Simulation summary

According to DFT (r2SCAN), K2NaZnF6 (Fm-3m, No. 225) has a mean local plus induced spin moment per Zn atom of 1 Bohr magnetons.
At the DFT (r2SCAN) level, Co2FePaO6 (R3) shows a mean local plus induced spin moment per Fe atom of 4.87 Bohr magnetons.
According to DFT (r2SCAN), VMnIrGa (I-4m2) has a mean local plus induced spin moment per V atom of 1.4 Bohr magnetons and a mean local plus induced spin moment per Mn atom of 3.19 Bohr magnetons.
At the r2SCAN+U level, Ca2NiTeO6 (P21/c, No. 14) shows a mean local plus induced spin moment per Ni atom of 2 Bohr magnetons.